PBEsol ΔSCF on r2SCAN+rVV10 geometries run on bare β-Si3N4(0001), C atom (bonded to O and 2 C, and to N of the surface; one of 2 alike) of intact adsorbed hexafluoroacetylacetone (enol), coverage 0.67 per nm² (remark: not checked against measurements; the surface is metastable, as it has a lower form; at best metastable, as a reacted form is lower) finished: core-level C 1s binding-energy shift (relative to C bonded to O and 2 C in gaseous Hhfac, a mean over 2 such atoms) = -0.29 eV
PBEsol ΔSCF on r2SCAN+rVV10 geometries run on amorphous Al2O3 surface at a coverage of 7.2 OH per nm², C atom (bonded to 2 H, N and C; one of 8 alike) of intact adsorbed Hf(NEt2)4, at a coverage of 0.45/nm² (remark: not checked against measurements; one small patch, and a learned potential made the glass; the surface is metastable, as it has a lower form; at best metastable, as a reacted form is lower) finished: core-level C 1s binding-energy shift (relative to C bonded to 2 H, N and C in gaseous Hf(NEt2)4, a mean over 8 such atoms) = -0.87 eV
HSE06 ΔSCF on r2SCAN+rVV10 geometries run on La2O3(0001) (hexagonal, hydroxylated, 10.0 OH/nm²), C atom (in C4H10AlO; bonded to 3 H and Al) of the adsorbed product of the step O-H* + AlMe2(OiPr) → O-AlMe(OiPr)* + CH4, at a coverage of 0.83/nm² (remark: not checked against measurements; one of several forms of this termination; the surface is metastable, as it has a lower form; the product may have lower forms; a little less sure, as it converged slowly) finished: core-level C 1s binding-energy shift (relative to C bonded to 3 H and Al in gaseous AlMe2(OiPr)) = -1.92 eV
r2SCAN ΔSCF on r2SCAN+rVV10 geometries run on amorphous SiO2 with 4.1 OH per nm², C atom (in a molecule with no bond to the surface; bonded to 2 H and 2 C; one of 2 alike) of intact adsorbed BuOH, coverage 0.69 per nm² (remark: not checked against measurements; one small patch, and a learned potential made the glass; the surface is metastable, as it has a lower form) finished: core-level C 1s binding-energy shift (relative to C bonded to 2 H and 2 C in gaseous BuOH, a mean over 2 such atoms) = -0.73 eV, initial-state part of the C 1s shift (relative to C bonded to 2 H and 2 C in gaseous BuOH, a mean over 2 such atoms) = 0.09 eV, final-state (screening) part of the C 1s shift (relative to C bonded to 2 H and 2 C in gaseous BuOH, a mean over 2 such atoms) = -0.82 eV
PBEsol ΔSCF on r2SCAN+rVV10 geometries run on hydroxylated monoclinic HfO2(-111), with 2.3 terminal OH and 2.3 bridging OH per nm², C atom (in C2H7N, which has no bond to the surface; bonded to 3 H and N; one of 2 alike) of reacted Zr(NMe2)4 (split into C6H18N3Zr (on Hf and O) and C2H7N (with H from the slab, with no bond to the surface)), coverage 0.76 per nm² (remark: not checked against measurements; other products may be lower) finished: core-level C 1s binding-energy shift (relative to C bonded to 3 H and N in gaseous Zr(NMe2)4, a mean over 8 such atoms) = -0.17 eV
r2SCAN ΔSCF on r2SCAN+rVV10 geometries run on bare Mo(110) slab, C atom (bonded to 3 H and Pt) of intact adsorbed Pt(MeCp)Me3, at a coverage of 0.89/nm² (remark: not checked against measurements; partly dissociated, with a bond stretched by over 18%) finished: core-level C 1s binding-energy shift (relative to C bonded to 3 H and Pt in gaseous Pt(MeCp)Me3, after adding the adsorbate-free surface's work function) = -1.04 eV, initial-state part of the C 1s shift (relative to C bonded to 3 H and Pt in gaseous Pt(MeCp)Me3, after adding the adsorbate-free surface's work function) = 1.13 eV
RPBE ΔSCF on r2SCAN+rVV10 geometries run on bare Ru(0001) slab, C atom (in C9H15Pt; bonded to 3 H and Pt; one of 3 alike) of the adsorbed product of the step Pt(MeCp)Me3 → C9H15Pt* + H* (Pt(MeCp)Me3 dissociates at a C-H bond of the ring's methyl), at a coverage of 0.99/nm² (remark: not checked against measurements; the product may have lower forms; a charge-transfer final state, so the main line may lie higher) finished: core-level C 1s binding-energy shift (relative to C bonded to 3 H and Pt in gaseous Pt(MeCp)Me3, after adding the adsorbate-free surface's work function) = 0.06 eV
HSE06 ΔSCF on r2SCAN+rVV10 geometries run on clean MgO(100) slab, C atom (in C4F5; bonded to 2 C and F; C-C 1.33 to 1.40 Å, C-F 1.44 Å) of reacted hexafluorobutadiene (split into C4F5 (on Mg and O) and F (on Mg)), at a coverage of 0.71/nm² (remark: not checked against measurements; other products may be lower) finished: core-level C 1s binding-energy shift (relative to C bonded to 2 C and F in gaseous C4F6) = -2.30 eV
PBEsol ΔSCF on r2SCAN+rVV10 geometries run on (2×1)-reconstructed Si0.5Ge0.5(100) with each dimer atom capped by a single Cl, C atom (in C6H16NSi; bonded to H, N and 2 C; one of 2 alike) of reacted SiH3(NiPr2) (split into C6H16ClNSi (with Cl from the slab, with no bond to the surface) and H (on Ge)), at a coverage of 0.82/nm² (remark: not checked against measurements; one random arrangement of the alloy; other products may be lower) finished: core-level C 1s binding-energy shift (relative to C bonded to H, N and 2 C in gaseous SiH3(NiPr2)) = -0.43 eV
RPBE ΔSCF on r2SCAN+rVV10 geometries run on bare Pt(111) slab, C atom (bonded to 3 H and C) of intact adsorbed EtSH, at a coverage of 0.94/nm² (remark: not checked against measurements) finished: core-level C 1s binding-energy shift (relative to C bonded to 3 H and C in gaseous EtSH, after adding the adsorbate-free surface's work function) = -0.90 eV
all-electron r2SCAN ΔSCF on r2SCAN+rVV10 geometries run on gaseous 3-hexyne, C atom (bonded to 2 H and 2 C; one of 2 alike), free gas-phase molecule finished: core-level C 1s binding-energy shift (relative to C bonded to 4 H in gaseous CH4) = 0.43 eV
PBEsol ΔSCF on r2SCAN+rVV10 geometries run on bare Al(111) slab, C atom (in C12H10Co2O6; bonded to H, C and 2 Co) of reacted dicobalt hexacarbonyl tert-butylacetylene (rearranged), at a coverage of 0.91/nm² (remark: not checked against measurements; other products may be lower; a charge-transfer final state, so the main line may lie higher) finished: core-level C 1s binding-energy shift (relative to C bonded to H, C and 2 Co in gaseous CCTBA, after adding the adsorbate-free surface's work function) = -2.11 eV